Simulation summary

With HSE06, we obtain for a neutral Co vacancy in FeCo8S8 [Fm-3m] (34-atom cell) an electronic density of states near the Fermi level (within about 0.4 eV) of 0.322 states/eV per atom.
With MS1, we obtain for Ir$_3$Se$_2$Te$_4$ [C2/m, No. 12] an electronic density of states near the Fermi level (within about 0.4 eV) of 0.203 states/eV per atom.
With r2SCAN, we obtain for Zr2CoNi3Si4 [P-4m2] an electronic density of states near the Fermi level (within about 0.4 eV) of 0.351 states/eV per atom, a spin polarization near the Fermi level of 13.21 % and a maximum site-projected spin moment of 0.923 μ_B.
Calculations on WMo4N5 [P-6m2] with optB88-vdW yield an electronic density of states near the Fermi level (within about 0.4 eV) of 0.574 states/eV per atom.
With HSE06, we obtain for a substitutional Au impurity at the Pd site (4-fold site) in Y$_2$Pd$_3$AgAl$_4$ [C222, No. 21] (1 in 9) an electronic density of states near the Fermi level (within about 0.4 eV) of 0.494 states/eV per atom.
Calculations on the neutral La vacancy in LaFe$_2$ [Fd-3m, No. 227] (24-atom cell) with HSE06 yield an electronic density of states near the Fermi level (within about 0.4 eV) of 0.591 states/eV per atom, a spin polarization near the Fermi level of -47.91 % and a maximum site-projected spin moment of 2.893 μ_B.
Calculations on As substituting for Sb in Cu3SbSe4 [I-42m] (1 in 4) with HSE06 (remark: doubtful: the average over energy may be far from the value at the Fermi level itself, and can even change the other way) yield an electronic density of states near the Fermi level (within about 0.4 eV) of 0.123 states/eV per atom.
With r2SCAN+SOC, we obtain for ZrGa$_2$Al$_3$ [C2/c, No. 15] an electronic density of states near the Fermi level (within about 0.4 eV) of 0.323 states/eV per atom.
With PBEsol, we obtain for a substitutional Ba impurity at the Sr site (14-fold site) in Sr$_3$Ag$_2$ [R-3, No. 148] (11.1% Ba) an electronic density of states near the Fermi level (within about 0.4 eV) of 0.782 states/eV per atom.
With rev-vdW-DF2, we obtain for Sc$_4$ZnPt$_7$ [Imm2, No. 44] (middle pair) an electronic density of states near the Fermi level (within about 0.4 eV) of 0.327 states/eV per atom.
Calculations on the neutral Ir vacancy in IrRh [Pmmn, No. 59] (32-atom cell) with LDA yield an electronic density of states near the Fermi level (within about 0.4 eV) of 1.156 states/eV per atom.
Calculations on Y$_4$Ir$_4$Ga [C2/m, No. 12] with LDA yield an electronic density of states near the Fermi level (within about 0.4 eV) of 0.586 states/eV per atom.
Calculations on a neutral Zn interstitial in Ba3Mg2Zn [P4/mmm] (24-atom cell) with HSEsol yield an electronic density of states near the Fermi level (within about 0.4 eV) of 0.748 states/eV per atom.
With TM, we obtain for a neutral Se vacancy (site 3 of 3) in TaWSe3Te [P-6m2] (36-atom cell) an electronic density of states near the Fermi level (within about 0.4 eV) of 0.479 states/eV per atom.
With N12, we obtain for a substitutional Sn impurity at the Zr site in YZr$_2$N$_3$ [P-3m1, No. 164] (1 in 8) an electronic density of states near the Fermi level (within about 0.4 eV) of 0.312 states/eV per atom.
Calculations on a substitutional In impurity at the Al site (site 2 of 2) in D022 niobium trialuminide (3.7% In) with optPBE-vdW yield an electronic density of states near the Fermi level (within about 0.4 eV) of 0.186 states/eV per atom.
Calculations on a substitutional Sb impurity at the Ru site in Ti$_4$RuAlN$_2$ [P-6m2, No. 187] (1 in 4) with PBEsol yield an electronic density of states near the Fermi level (within about 0.4 eV) of 0.521 states/eV per atom.
Calculations on Sn$_5$Ge$_2$Si$_5$ [P3m1, No. 156] with LDA yield an electronic density of states near the Fermi level (within about 0.4 eV) of 0.091 states/eV per atom.
Calculations on Pd$_{13}$Te$_3$ [Fd-3m, No. 227] with MN15-L yield an electronic density of states near the Fermi level (within about 0.4 eV) of 0.511 states/eV per atom.
With PBEsol, we obtain for Hf substituting for Ti in ZrTiMoCu [F-43m] (1 in 8) an electronic density of states near the Fermi level (within about 0.4 eV) of 0.763 states/eV per atom.
Calculations on Fe$_4$Pt$_3$Co [P-1, No. 2] with r2SCAN yield an electronic density of states near the Fermi level (within about 0.4 eV) of 0.617 states/eV per atom, a spin polarization near the Fermi level of -62.04 % and a maximum site-projected spin moment of 3.308 μ_B.
With r2SCAN+SOC, we obtain for Ta substituting for Hf (9-fold site) in Hf3CuGa3 [C2/m] (1 in 18) an electronic density of states near the Fermi level (within about 0.4 eV) of 0.522 states/eV per atom.
With SCAN, we obtain for a substitutional Cd impurity at the Al site (site 2 of 2) in NbNiAl$_2$ [I-4m2, No. 119] (25% Cd) an electronic density of states near the Fermi level (within about 0.4 eV) of 0.697 states/eV per atom.
With PBEsol, we obtain for Pd$_5$AuCu$_8$ [Amm2, No. 38] (remark: doubtful: it relaxed to a cell whose proportions differ from the given one's by over 8%) an electronic density of states near the Fermi level (within about 0.4 eV) of 0.443 states/eV per atom and an energy relative to the composition-weighted average of Au$_3$Cu$_4$ and Pd$_3$Cu$_4$ in their I4/mmm forms of -15.88 meV atom⁻¹.